DFT results

When a C atom (in C3H7Cl2Si; bonded to 3 H and C) of reacted Si(nPr)Cl3 (split into C3H7Cl2Si (on O) and Cl (on Si)) on dried amorphous SiO2, with strained, exposed Si and 1.4 free OH per nm² (coverage 0.69 per nm²) is calculated with HSE06 ΔSCF on r2SCAN+rVV10 geometries (remark: not checked against measurements; one small patch, and a learned potential made the glass; the surface is metastable, as it has a lower form; other products may be lower), the core-level C 1s binding-energy shift (relative to C bonded to 3 H and C in gaseous Si(nPr)Cl3) is -0.34 eV.